Simulation summary

LiMgPdSn (space group F4̄3m, no. 216)
functional: Ziman's formula (on r²SCAN's electron-phonon coupling, with PBEsol's spin-orbit correction)
phonon-limited TCR at 300 K (r2SCAN, including any SOC correction): 0.362 % per K

Sc₄TaRu₅ (space group R3̄m, no. 166), spin-orbit: if heavy
functional: Ziman's formula (on r²SCAN's electron-phonon coupling, with PBEsol's spin-orbit correction)
phonon-limited TCR at 300 K (r2SCAN, including any SOC correction): 0.371 % per K

HfTi2Al5 (space group I4/mmm)
functional: Ziman's formula (on r²SCAN's electron-phonon coupling, with PBEsol's spin-orbit correction)
phonon-limited TCR at 300 K (r2SCAN, including any SOC correction): 0.402 % per K

YMg₂Pt (space group Cmcm, no. 63)
functional: Ziman's formula (on r²SCAN's electron-phonon coupling, with PBEsol's spin-orbit correction)
phonon-limited TCR at 300 K (r2SCAN, including any SOC correction): 0.355 % per K

Hf₂ZrGaC (space group Cmcm, no. 63)
functional: Ziman's formula (on r²SCAN's electron-phonon coupling, with PBEsol's spin-orbit correction)
phonon-limited TCR at 300 K (r2SCAN, including any SOC correction): 0.375 % per K

Hf2CAs (space group P63/mmc)
functional: Ziman's formula (on r²SCAN's electron-phonon coupling, with PBEsol's spin-orbit correction)
phonon-limited TCR at 300 K (r2SCAN, including any SOC correction): 0.402 % per K

Sr2PtGa (space group R3m)
functional: Ziman's formula (on r²SCAN's electron-phonon coupling, with PBEsol's spin-orbit correction)
phonon-limited TCR at 300 K (r2SCAN, including any SOC correction): 0.344 % per K

K₃LiAu₈ (space group R3m, no. 160)
functional: Ziman's formula (on r²SCAN's electron-phonon coupling, with PBEsol's spin-orbit correction)
phonon-limited TCR at 300 K (r2SCAN, including any SOC correction): 0.339 % per K

Zr₆OsSb₂ (space group P6̄2m, no. 189)
functional: Ziman's formula (on r²SCAN's electron-phonon coupling, with PBEsol's spin-orbit correction)
phonon-limited TCR at 300 K (r2SCAN, including any SOC correction): 0.345 % per K

HfTa₂C₃ (space group Immm, no. 71)
functional: Ziman's formula (on r²SCAN's electron-phonon coupling, with PBEsol's spin-orbit correction)
phonon-limited TCR at 300 K (r2SCAN, including any SOC correction): 0.414 % per K

dicopper antimonide (space group P4/nmm, no. 129)
functional: Ziman's formula (on r²SCAN's electron-phonon coupling, with PBEsol's spin-orbit correction)
phonon-limited TCR at 300 K (r2SCAN, including any SOC correction): 0.348 % per K

Ir3Zn5 (space group Cmmm)
functional: Ziman's formula (on r²SCAN's electron-phonon coupling, with PBEsol's spin-orbit correction)
phonon-limited TCR at 300 K (r2SCAN, including any SOC correction): 0.347 % per K

Os₂Al₃ (space group I4/mmm, no. 139)
functional: Ziman's formula (on r²SCAN's electron-phonon coupling, with PBEsol's spin-orbit correction)
phonon-limited TCR at 300 K (r2SCAN, including any SOC correction): 0.384 % per K

CaAuSn (space group Imm2, no. 44)
functional: Ziman's formula (on r²SCAN's electron-phonon coupling, with PBEsol's spin-orbit correction)
phonon-limited TCR at 300 K (r2SCAN, including any SOC correction): 0.346 % per K

AcHgIn (space group C2/m, no. 12)
functional: Ziman's formula (on r²SCAN's electron-phonon coupling, with PBEsol's spin-orbit correction)
phonon-limited TCR at 300 K (r2SCAN, including any SOC correction): 0.339 % per K

Rh₃Te₂ (space group Cmcm, no. 63)
functional: Ziman's formula (on r²SCAN's electron-phonon coupling, with PBEsol's spin-orbit correction)
phonon-limited TCR at 300 K (r2SCAN, including any SOC correction): 0.349 % per K

Y4Mg3Sn (space group R-3m)
functional: Ziman's formula (on r²SCAN's electron-phonon coupling, with PBEsol's spin-orbit correction)
phonon-limited TCR at 300 K (r2SCAN, including any SOC correction): 0.354 % per K

Rh₄Zn₃Sn (space group P4/mmm, no. 123)
functional: Ziman's formula (on r²SCAN's electron-phonon coupling, with PBEsol's spin-orbit correction)
phonon-limited TCR at 300 K (r2SCAN, including any SOC correction): 0.358 % per K

LaHfRh (space group I4/mmm, no. 139), spin-orbit: if heavy
functional: Ziman's formula (on r²SCAN's electron-phonon coupling, with PBEsol's spin-orbit correction)
phonon-limited TCR at 300 K (r2SCAN, including any SOC correction): 0.342 % per K

SrAu4Zn6 (space group P-6m2)
functional: Ziman's formula (on r²SCAN's electron-phonon coupling, with PBEsol's spin-orbit correction)
phonon-limited TCR at 300 K (r2SCAN, including any SOC correction): 0.344 % per K

TaNb₅C₄ (space group C2/m, no. 12)
functional: Ziman's formula (on r²SCAN's electron-phonon coupling, with PBEsol's spin-orbit correction)
phonon-limited TCR at 300 K (r2SCAN, including any SOC correction): 0.424 % per K

ThSc₄ (space group Cmmm, no. 65)
functional: Ziman's formula (on r²SCAN's electron-phonon coupling, with PBEsol's spin-orbit correction)
phonon-limited TCR at 300 K (r2SCAN, including any SOC correction): 0.349 % per K

BiSc₃Te₂ (space group Cmcm, no. 63), spin-orbit: if heavy
functional: Ziman's formula (on r²SCAN's electron-phonon coupling, with PBEsol's spin-orbit correction)
phonon-limited TCR at 300 K (r2SCAN, including any SOC correction): 0.364 % per K

HfNbInC (space group P3̄m1, no. 164)
functional: Ziman's formula (on r²SCAN's electron-phonon coupling, with PBEsol's spin-orbit correction)
phonon-limited TCR at 300 K (r2SCAN, including any SOC correction): 0.388 % per K

Sc₅Sb₄Te (space group C2/m, no. 12), spin-orbit: if heavy
functional: Ziman's formula (on r²SCAN's electron-phonon coupling, with PBEsol's spin-orbit correction)
phonon-limited TCR at 300 K (r2SCAN, including any SOC correction): 0.370 % per K

La₃HgO₂ (space group Immm, no. 71)
functional: Ziman's formula (on r²SCAN's electron-phonon coupling, with PBEsol's spin-orbit correction)
phonon-limited TCR at 300 K (r2SCAN, including any SOC correction): 0.355 % per K

HfNi4P2 (space group P42/mnm)
functional: Ziman's formula (on r²SCAN's electron-phonon coupling, with PBEsol's spin-orbit correction)
phonon-limited TCR at 300 K (r2SCAN, including any SOC correction): 0.379 % per K

Y₃Hf₂N₄ (space group C2/m, no. 12)
functional: Ziman's formula (on r²SCAN's electron-phonon coupling, with PBEsol's spin-orbit correction)
phonon-limited TCR at 300 K (r2SCAN, including any SOC correction): 0.422 % per K

ditin trisulfide (space group P3̄m1, no. 164)
functional: Ziman's formula (on r²SCAN's electron-phonon coupling, with PBEsol's spin-orbit correction)
phonon-limited TCR at 300 K (r2SCAN, including any SOC correction): 0.350 % per K

SrAuGa (space group Imm2, no. 44)
functional: Ziman's formula (on r²SCAN's electron-phonon coupling, with PBEsol's spin-orbit correction)
phonon-limited TCR at 300 K (r2SCAN, including any SOC correction): 0.345 % per K

ReAl (space group P4/nmm)
functional: Ziman's formula (on r²SCAN's electron-phonon coupling, with PBEsol's spin-orbit correction)
phonon-limited TCR at 300 K (r2SCAN, including any SOC correction): 0.378 % per K

ScIrSi (space group Pnma, no. 62)
functional: Ziman's formula (on r²SCAN's electron-phonon coupling, with PBEsol's spin-orbit correction)
phonon-limited TCR at 300 K (r2SCAN, including any SOC correction): 0.386 % per K